DFT results

[AM05] Al6Ag (space group C2/m, no. 12), neutral V_Al defect (next to 1 Ag and 11 Al), 28-atom host supercell: density of states within about 0.4 eV of the Fermi level = 0.418 states/eV per atom
[GGA-PBEsol] Th3Na (space group Pm-3m, no. 221), Zr_Na defect, 1 of 8 replaced: density of states within about 0.4 eV of the Fermi level = 1.460 states/eV per atom
[GGA-PBEsol] Ga4In2PSb5 (space group Pm, no. 6), neutral Sb_In defect (next to 1 P and 3 Sb), 24-atom host supercell: density of states within about 0.4 eV of the Fermi level = 0.167 states/eV per atom
[r²SCAN+rVV10] TiNbAl6 (space group C2/m): density of states within about 0.4 eV of the Fermi level = 0.301 states/eV per atom
[revTPSS] orthorhombic ruthenium diboride, Au_Ru defect, 1 of 8 replaced: density of states within about 0.4 eV of the Fermi level = 0.350 states/eV per atom
[GGA-PBE] BiAu2InSb2 (space group R3m, no. 160): density of states within about 0.4 eV of the Fermi level = 0.424 states/eV per atom
[r²SCAN] MoNb2TiN4 (space group P3m1, no. 156), neutral Nb_Mo defect, 32-atom host supercell: density of states within about 0.4 eV of the Fermi level = 0.389 states/eV per atom
[GGA-PBEsol] trigonal platinum dibismuthide (space group P31m, no. 157), Pb_Bi defect (site 1 of 3), 5.56% Pb-doped: density of states within about 0.4 eV of the Fermi level = 0.417 states/eV per atom
[r²SCAN] copper germanium selenide (Cu2GeSe3) (space group Cm, no. 8): density of states within about 0.4 eV of the Fermi level = 0.194 states/eV per atom
[GGA-PBEsol] Al4AgCo2Ru (space group R-3m, no. 166), Au_Co defect, 1 of 8 replaced: density of states within about 0.4 eV of the Fermi level = 0.498 states/eV per atom, spin polarisation near the Fermi level = -9.96 %, net spin moment of the cell = 2.342 μB, largest spin moment on one atom = 0.369 μB
[GGA-PBE] Pt3IrSi4 (space group Pm, no. 6), Ga_Si defect (site 1 of 4), 25% Ga-doped: density of states within about 0.4 eV of the Fermi level = 0.199 states/eV per atom
[GGA-PBEsol] Co3Ni2Si10 (space group C2/m): density of states within about 0.4 eV of the Fermi level = 0.228 states/eV per atom